DFT results

[rev-vdW-DF2] solid Re(CO)5Br, molecular crystal, space group Pnma, 4 formula units per primitive cell (remark: this method missed its lab check on differences between like compounds; melting and decomposition are ignored; this method overstates metal-organics' vapor pressures, on average over tenfold; this functional's sublimation energies depend on the pseudopotentials): base-10 logarithm of the vapor pressure in Pa at 0 °C = 0.0, base-10 logarithm of the vapor pressure in Pa at 25 °C = 1.3, base-10 logarithm of the vapor pressure in Pa at 50 °C = 2.5, base-10 logarithm of the vapor pressure in Pa at 100 °C = 4.2, sublimation temperature at 1 Torr vapor pressure = 315 K
[PBE0-D4//rev-vdW-DF2] solid C4H9F3Si (SMILES C[Si](C)(C)C(F)(F)F), molecular crystal, space group P21/m, 2 formula units per primitive cell (remark: the same calculation in rev-vdW-DF2 missed its lab check on differences between like compounds; melting and decomposition are ignored): base-10 logarithm of the vapor pressure in Pa at -100 °C = 0.8, base-10 logarithm of the vapor pressure in Pa at -50 °C = 3.8, base-10 logarithm of the vapor pressure in Pa at 0 °C = 5.7, base-10 logarithm of the vapor pressure in Pa at 25 °C = 6.4, sublimation temperature at 1 Torr vapor pressure = 192 K
[rev-vdW-DF2] solid In(CH2tBu)2(acac) (CH2tBu has SMILES CC(C)(C)[CH2-]), molecular crystal, space group P-1, 2 formula units per primitive cell (remark: this method missed its lab check on differences between like compounds; melting and decomposition are ignored; this method overstates metal-organics' vapor pressures, on average over tenfold; this functional's sublimation energies depend on the pseudopotentials): base-10 logarithm of the vapor pressure in Pa at 25 °C = -2.1, base-10 logarithm of the vapor pressure in Pa at 50 °C = -0.6, base-10 logarithm of the vapor pressure in Pa at 100 °C = 2.0, base-10 logarithm of the vapor pressure in Pa at 150 °C = 3.9, sublimation temperature at 1 Torr vapor pressure = 377 K
[r²SCAN+rVV10//rev-vdW-DF2] solid Ga(dmap)2Cl, molecular crystal, space group P-1, 2 formula units per primitive cell (remark: the same calculation in rev-vdW-DF2 missed its lab check on differences between like compounds; melting and decomposition are ignored): base-10 logarithm of the vapor pressure in Pa at 25 °C = -3.7, base-10 logarithm of the vapor pressure in Pa at 75 °C = -0.8, base-10 logarithm of the vapor pressure in Pa at 125 °C = 1.4, base-10 logarithm of the vapor pressure in Pa at 175 °C = 3.1, sublimation temperature at 1 Torr vapor pressure = 419 K
[r²SCAN-D4//rev-vdW-DF2] solid Co(iPr-amd)2, molecular crystal, space group C2/c, 2 formula units per primitive cell, an ordered model of a disordered crystal (remark: the same calculation in rev-vdW-DF2 missed its lab check on differences between like compounds; melting and decomposition are ignored; this method overstates metal-organics' vapor pressures, on average over tenfold): base-10 logarithm of the vapor pressure in Pa at 25 °C = 1.4, base-10 logarithm of the vapor pressure in Pa at 75 °C = 4.0, base-10 logarithm of the vapor pressure in Pa at 125 °C = 6.0, sublimation temperature at 1 Torr vapor pressure = 311 K
[PBE0-D4//rev-vdW-DF2] solid Si3O3Cl6 (SMILES Cl[Si]1(Cl)O[Si](Cl)(Cl)O[Si](Cl)(Cl)O1), molecular crystal, space group P-1, 2 formula units per primitive cell (remark: the same calculation in rev-vdW-DF2 missed its lab check on differences between like compounds; melting and decomposition are ignored): base-10 logarithm of the vapor pressure in Pa at -25 °C = -2.9, base-10 logarithm of the vapor pressure in Pa at 25 °C = 0.2, base-10 logarithm of the vapor pressure in Pa at 75 °C = 2.4, sublimation temperature at 1 Torr vapor pressure = 340 K
[r²SCAN+rVV10//rev-vdW-DF2] solid Zr(C7H7)(C5H5) (C7H7 has SMILES C1=CC=C[CH-]C=C1), molecular crystal, space group Pnma, 4 formula units per primitive cell (remark: the same calculation in rev-vdW-DF2 missed its lab check on differences between like compounds; melting and decomposition are ignored; a very soft mode may overstate the entropy and pressure): base-10 logarithm of the vapor pressure in Pa at 25 °C = -3.6, base-10 logarithm of the vapor pressure in Pa at 75 °C = -0.9, base-10 logarithm of the vapor pressure in Pa at 125 °C = 1.1, base-10 logarithm of the vapor pressure in Pa at 175 °C = 2.6, sublimation temperature at 1 Torr vapor pressure = 431 K
[PBE0-D4//rev-vdW-DF2] solid Ga(hfac)3, molecular crystal, space group P21/c, 4 formula units per primitive cell, hypothetical packing copied from the Cr analogue (remark: the same calculation in rev-vdW-DF2 missed its lab check on differences between like compounds; melting and decomposition are ignored; this method overstates metal-organics' vapor pressures, on average over tenfold; a very soft mode may overstate the entropy and pressure): base-10 logarithm of the vapor pressure in Pa at 0 °C = 2.0, base-10 logarithm of the vapor pressure in Pa at 25 °C = 3.7, base-10 logarithm of the vapor pressure in Pa at 50 °C = 5.1, base-10 logarithm of the vapor pressure in Pa at 100 °C = 7.3, sublimation temperature at 1 Torr vapor pressure = 275 K
[r²SCAN-D4//rev-vdW-DF2] crystalline BCl₃, molecular crystal, space group P63/m, 2 formula units per primitive cell (remark: the same calculation in rev-vdW-DF2 missed its lab check on differences between like compounds; melting and decomposition are ignored): base-10 logarithm of the vapor pressure in Pa at -150 °C = -0.9, base-10 logarithm of the vapor pressure in Pa at -100 °C = 3.2, base-10 logarithm of the vapor pressure in Pa at -50 °C = 5.4, base-10 logarithm of the vapor pressure in Pa at 25 °C = 7.3, sublimation temperature at 1 Torr vapor pressure = 156 K
[r²SCAN-D4//rev-vdW-DF2] crystalline V(C₅H₅)₂, molecular crystal, space group P21/c, 2 formula units per primitive cell (remark: the same calculation in rev-vdW-DF2 missed its lab check on differences between like compounds; melting and decomposition are ignored; this method overstates metal-organics' vapor pressures, on average over tenfold; a very soft mode may overstate the entropy and pressure): base-10 logarithm of the vapor pressure in Pa at 0 °C = 0.9, base-10 logarithm of the vapor pressure in Pa at 25 °C = 2.1, base-10 logarithm of the vapor pressure in Pa at 50 °C = 3.0, base-10 logarithm of the vapor pressure in Pa at 100 °C = 4.5, sublimation temperature at 1 Torr vapor pressure = 299 K
[r²SCAN+rVV10//rev-vdW-DF2] solid Sn(dmae)2, molecular crystal, space group Aea2, 2 formula units per primitive cell (remark: the same calculation in rev-vdW-DF2 missed its lab check on differences between like compounds; melting and decomposition are ignored): base-10 logarithm of the vapor pressure in Pa at 25 °C = -2.0, base-10 logarithm of the vapor pressure in Pa at 50 °C = -0.7, base-10 logarithm of the vapor pressure in Pa at 100 °C = 1.4, base-10 logarithm of the vapor pressure in Pa at 150 °C = 3.0, sublimation temperature at 1 Torr vapor pressure = 394 K
[rev-vdW-DF2] solid Cu2(C10H17N2)2 (C10H17N2 has SMILES CC1(C)CC2CC(C)(C)[N-]C2=N1), molecular crystal, space group Pbca, 4 formula units per primitive cell (remark: this method missed its lab check on differences between like compounds; melting and decomposition are ignored; this method overstates metal-organics' vapor pressures, on average over tenfold; this functional's sublimation energies depend on the pseudopotentials): base-10 logarithm of the vapor pressure in Pa at 25 °C = -9.0, base-10 logarithm of the vapor pressure in Pa at 200 °C = 0.6, base-10 logarithm of the vapor pressure in Pa at 250 °C = 2.1, base-10 logarithm of the vapor pressure in Pa at 300 °C = 3.4, sublimation temperature at 1 Torr vapor pressure = 524 K
[rev-vdW-DF2] solid Ga2(C11H24Te2)Cl6 (C11H24Te2 has SMILES CC(C)(C)[Te]CCC[Te]C(C)(C)C), molecular crystal, space group P-1, 2 formula units per primitive cell (remark: this method missed its lab check on differences between like compounds; melting and decomposition are ignored; this method overstates metal-organics' vapor pressures, on average over tenfold; this functional's sublimation energies depend on the pseudopotentials): base-10 logarithm of the vapor pressure in Pa at 25 °C = -14.8, base-10 logarithm of the vapor pressure in Pa at 275 °C = 0.3, base-10 logarithm of the vapor pressure in Pa at 325 °C = 1.8, base-10 logarithm of the vapor pressure in Pa at 375 °C = 3.1, sublimation temperature at 1 Torr vapor pressure = 609 K
[PBE0-D4//rev-vdW-DF2] solid Fe(tBu-amd)2, molecular crystal, space group Aea2, 2 formula units per primitive cell (remark: the same calculation in rev-vdW-DF2 missed its lab check on differences between like compounds; melting and decomposition are ignored; this method overstates metal-organics' vapor pressures, on average over tenfold; a very soft mode may overstate the entropy and pressure): base-10 logarithm of the vapor pressure in Pa at 25 °C = 2.0, base-10 logarithm of the vapor pressure in Pa at 50 °C = 3.4, base-10 logarithm of the vapor pressure in Pa at 100 °C = 5.6, base-10 logarithm of the vapor pressure in Pa at 150 °C = 7.3, sublimation temperature at 1 Torr vapor pressure = 301 K
[r²SCAN+rVV10//rev-vdW-DF2] crystalline AsI₃, molecular crystal, space group R-3, 2 formula units per primitive cell (remark: the same calculation in rev-vdW-DF2 missed its lab check on differences between like compounds; melting and decomposition are ignored; the crystal's bond lengths may be wrong, to judge by measurements; the molecule's bonding changes as it leaves the crystal; the crystal's vibrations may need more k-points): base-10 logarithm of the vapor pressure in Pa at 25 °C = -1.1, base-10 logarithm of the vapor pressure in Pa at 150 °C = 3.5, base-10 logarithm of the vapor pressure in Pa at 200 °C = 4.7, base-10 logarithm of the vapor pressure in Pa at 250 °C = 5.6, sublimation temperature at 1 Torr vapor pressure = 375 K
[PBE0-D4//rev-vdW-DF2] solid Ru(C5H3BrI)(C5H5) (C5H3BrI has SMILES Brc1c[cH-]cc1I), molecular crystal, space group P212121, 4 formula units per primitive cell, hypothetical packing copied from the Fe analogue (remark: the same calculation in rev-vdW-DF2 missed its lab check on differences between like compounds; melting and decomposition are ignored; this method overstates metal-organics' vapor pressures, on average over tenfold): base-10 logarithm of the vapor pressure in Pa at 25 °C = -0.4, base-10 logarithm of the vapor pressure in Pa at 50 °C = 0.9, base-10 logarithm of the vapor pressure in Pa at 100 °C = 2.9, base-10 logarithm of the vapor pressure in Pa at 150 °C = 4.5, sublimation temperature at 1 Torr vapor pressure = 351 K